crystal  case  method  remark  binding energy of the Mo 3d5/2 photoemission line (zero at the Fermi level, calibrated using one measured line) [eV]  E_B(Mo 3d5/2) − E_B(substrate Mo 3d5/2) [eV]
Mo(110), with half a layer of O in threefold hollows (2×1)  surface Mo atom (bonded to O and 10 Mo, and to O of the adsorbate; 1.1 Å below the adsorbate-free surface's top heavy atom; one of 3 alike) beside reacted Ti(OiPr)4 (split into C9H21O3Ti (on Mo and O) and C3H7O (on Mo)), coverage 0.55 per nm²  RPBE ΔSCF on r²SCAN+rVV10 geometries  its lab check passed, but had no case like this; other products may be lower  228.16  0.26